* ScNiZnAl [F-43m, no. 216]: MACE-MPA-0 (machine-learned potential) lowest zone-center optical phonon frequency (negative if imaginary) 92.04 cm⁻¹